| crystal | space group | theory | effective mass of electrons [m_0] |
|---|---|---|---|
| In3ZnPSe4 | P1, no. 1 | r²SCAN | 0.14 |